Simulation summary

Sr4OI6 (space group P6_3mc)
functional: r2SCAN+rVV10 and r2SCAN
remark: signs depend on the cell's orientation
e15 component of the piezoelectric stress tensor: -0.03 C/m2
e31 component of the piezoelectric stress tensor: 0.00 C/m2
e33 component of the piezoelectric stress tensor: -0.08 C/m2

Ru2Sr4O9 (space group P321)
functional: r2SCAN and HSE06
remark: signs depend on the cell's orientation
e11 component of the piezoelectric stress tensor: 0.03 C/m2
e14 component of the piezoelectric stress tensor: -0.05 C/m2

hafnium titanate (HfTiO4) (space group P2_12_12)
functional: r²SCAN
remark: signs depend on the cell's orientation
e14 component of the piezoelectric stress tensor: -0.44 C/m2
e25 component of the piezoelectric stress tensor: -0.41 C/m2
e36 component of the piezoelectric stress tensor: 0.49 C/m2

Zn2CdS3 (space group Cc)
functional: r²SCAN
remark: signs depend on the cell's orientation
e11 component of the piezoelectric stress tensor: -0.17 C/m2
e12 component of the piezoelectric stress tensor: 0.18 C/m2
e13 component of the piezoelectric stress tensor: 0.00 C/m2
e15 component of the piezoelectric stress tensor: -0.11 C/m2
e24 component of the piezoelectric stress tensor: -0.12 C/m2
e26 component of the piezoelectric stress tensor: 0.18 C/m2

TaInMg2O6 (space group R3)
functional: r²SCAN
remark: signs depend on the cell's orientation
e11 component of the piezoelectric stress tensor: -0.31 C/m2
e14 component of the piezoelectric stress tensor: 0.17 C/m2
e15 component of the piezoelectric stress tensor: 0.62 C/m2
e22 component of the piezoelectric stress tensor: 0.33 C/m2
e31 component of the piezoelectric stress tensor: -0.26 C/m2
e33 component of the piezoelectric stress tensor: -0.23 C/m2

InCd2CuS4 (space group I-42m)
functional: r²SCAN
remark: signs depend on the cell's orientation
e14 component of the piezoelectric stress tensor: 0.28 C/m2
e36 component of the piezoelectric stress tensor: 0.28 C/m2

CrCo3Se4 (space group P-43m)
functional: r2SCAN+U and HSE06
remark: signs depend on the cell's orientation
e31 component of the piezoelectric stress tensor: 0.01 C/m2
e32 component of the piezoelectric stress tensor: 0.12 C/m2
e33 component of the piezoelectric stress tensor: 0.12 C/m2
e35 component of the piezoelectric stress tensor: 0.23 C/m2

scandium metaphosphate (ScP3O9) (space group Cc)
functional: r²SCAN
remark: signs depend on the cell's orientation
e11 component of the piezoelectric stress tensor: 0.09 C/m2
e12 component of the piezoelectric stress tensor: 0.18 C/m2
e13 component of the piezoelectric stress tensor: 0.10 C/m2
e15 component of the piezoelectric stress tensor: 0.01 C/m2
e24 component of the piezoelectric stress tensor: -0.09 C/m2
e26 component of the piezoelectric stress tensor: -0.04 C/m2

Hg2CdZnS4 (space group I-42m)
functional: r²SCAN
remark: signs depend on the cell's orientation
e14 component of the piezoelectric stress tensor: -0.56 C/m2
e36 component of the piezoelectric stress tensor: -0.37 C/m2

Sr2ScAlS5 (space group Cmc21)
functional: r²SCAN
remark: signs depend on the cell's orientation
e15 component of the piezoelectric stress tensor: 0.16 C/m2
e24 component of the piezoelectric stress tensor: -0.01 C/m2
e31 component of the piezoelectric stress tensor: 0.03 C/m2
e32 component of the piezoelectric stress tensor: 0.24 C/m2
e33 component of the piezoelectric stress tensor: 0.11 C/m2

In2TeS5 (space group P1)
functional: r2SCAN+rVV10 and r2SCAN
remark: signs depend on the cell's orientation
e31 component of the piezoelectric stress tensor: -0.22 C/m2
e32 component of the piezoelectric stress tensor: -0.25 C/m2
e33 component of the piezoelectric stress tensor: 0.04 C/m2
e34 component of the piezoelectric stress tensor: -0.13 C/m2
e35 component of the piezoelectric stress tensor: 0.56 C/m2
e36 component of the piezoelectric stress tensor: 0.09 C/m2

FeIn2TeSe3 (space group P1)
functional: r2SCAN+rVV10 and PBEsol+U
remark: signs depend on the cell's orientation
e11 component of the piezoelectric stress tensor: 0.00 C/m2
e12 component of the piezoelectric stress tensor: 0.01 C/m2
e13 component of the piezoelectric stress tensor: -0.02 C/m2
e14 component of the piezoelectric stress tensor: 0.11 C/m2
e15 component of the piezoelectric stress tensor: -0.05 C/m2
e16 component of the piezoelectric stress tensor: 0.00 C/m2